Calculated properties

When a surface Al atom (bonded to 3 O, and to C of the adsorbate; 0.7 Å above the adsorbate-free surface's top heavy atom) beside reacted SiMe3(OH) (split into C2H7OSi (on Al and O) and CH3 (on Al)) on clean (0001) face of Al$_2$O$_3$ in the alpha phase (at a coverage of 0.73/nm²) is calculated with HSE06 ΔSCF on r2SCAN+rVV10 geometries (remark: its lab check passed, but had no case like this; its calibration, in a metal, may not carry over; other products may be lower), the core-level Al 2p3/2 binding energy (from the vacuum level of the adsorbate-free surface, calibrated to one measured line) is 77.93 eV.
When a surface Al atom (bonded to 3 N, and to C of the adsorbate; 0.1 Å above the adsorbate-free surface's top heavy atom; one of 2 alike) beside reacted GaMe3 (split into CH3Ga (on Al and N) and 2 × CH3 (on Al)) on AlN(10$\bar{1}$0) (clean surface) (at a coverage of 1.08/nm²) is calculated with r2SCAN ΔSCF on r2SCAN+rVV10 geometries (remark: its lab check passed, but had no case like this; its calibration, in a metal, may not carry over; other products may be lower), the core-level Al 2p3/2 binding energy (from the vacuum level of the adsorbate-free surface, calibrated to one measured line) is 77.49 eV.
We ran PBEsol ΔSCF on r2SCAN+rVV10 geometries on a surface Al atom (bonded to 6 Ru and 4 Al, and to W of the adsorbate; 0.1 Å below the adsorbate-free surface's top heavy atom; one of 2 alike) beside reacted WCl6 (split into Cl4W (on Al and Ru) and 2 × Cl (on Al and Ru)) on RuAl(110) (clean surface) (at a coverage of 1.00/nm²) (remark: its lab check passed, but had no case like this; its calibration, in a metal, may not carry over; other products may be lower) and found that its core-level Al 2p3/2 binding energy (from the Fermi level, calibrated to one measured line) is 72.05 eV.
When a surface Al atom (bonded to 6 Ni and 3 Al, and to N of the adsorbate; 0.2 Å above the adsorbate-free surface's top heavy atom) beside intact adsorbed SiH3(NEt2) on NiAl(110) (clean surface) (at a coverage of 1.08/nm²) is calculated with r2SCAN ΔSCF on r2SCAN+rVV10 geometries (remark: its lab check passed, but had no case like this; its calibration, in a metal, may not carry over), the core-level Al 2p3/2 binding energy (from the Fermi level, calibrated to one measured line) is 72.87 eV.